Calculated properties

When the silver aluminum tin selenide AgAlSnSe₄ (I-4) is calculated with r2SCAN+rVV10, the shear modulus is 16 GPa and the Young's modulus is 41 GPa.